At the r2SCAN-D4//ωB97X-D3(BJ) level, cleavage of the C$_2$F$_3$–H bond in gas-phase C$_2$HF$_3$ (parent molecule: trifluoroethylene) (remark: not checked against measurements) shows a bond dissociation energy at 0 K of 4.79 eV.

At the ωB97M-V//ωB97X-D3(BJ) level, cleavage of the Ru(N$_2$)–CO bond in gas-phase Ru(CO)(N$_2$) (remark: not checked against measurements) shows a bond dissociation energy at 0 K of 2.09 eV.

At the PBE0-D3(BJ)//ωB97X-D3(BJ) level, cleavage of the MoF$_2$Cl$_3$–Cl bond in gas-phase MoF$_2$Cl$_4$ (remark: not checked against measurements) shows a bond dissociation energy at 0 K of 1.47 eV.

According to ωB97M-V//ωB97X-D3(BJ), the gas-phase dissociation GaF3(NHMe2) → GaF2(NHMe2) + F (remark: not checked against measurements) has a bond dissociation energy at 0 K of 5.66 eV.

At the CCSD(T)//ωB97X-D3(BJ) level, cleavage of the SbO–F bond in gas-phase SbOF (remark: not checked against measurements) shows a bond dissociation energy at 0 K of 4.71 eV.

At the ωB97M-V//ωB97X-D3(BJ) level, the gas-phase dissociation PtBr2(CO)2 → PtBr(CO)2 + Br (remark: not checked against measurements) shows a bond dissociation energy at 0 K of 2.75 eV.

At the r2SCAN-D4//ωB97X-D3(BJ) level, the gas-phase dissociation InMe(NMe2) → In(NMe2) + CH3 (remark: not checked against measurements) shows a bond dissociation energy at 0 K of 0.75 eV.

At the PBE0-D3(BJ)//ωB97X-D3(BJ) level, the gas-phase dissociation La(vinyl)Cl2 → La(vinyl)Cl + Cl (remark: not checked against measurements) shows a bond dissociation energy at 0 K of 5.30 eV.